First-principles data

K2NaYCl6 [R-3]; PBEsol (remark: doubtful); mean electron effective mass: 0.91 m_e
Hf<sub>3</sub>TiC<sub>3</sub>N [Amm2, orthorhombic]; PBEsol; reflectance at 589 nm: 36.46 %; refractive index at 589 nm: 3.209; extinction coefficient at 589 nm: 1.577; refractive index at 193 nm: 2.092; extinction coefficient at 193 nm: 1.946
Y<sub>3</sub>ZrIr<sub>8</sub> [Cm, monoclinic]; PBEsol; lattice constant a: 9.130 Å; lattice constant b: 5.271 Å; lattice constant c: 9.133 Å
Y2Rh3PdGa4 [C222], Ti substituting for Y, 1 in 6; r2SCAN; density of states within about 0.4 eV of the Fermi level: 0.546 states/eV per atom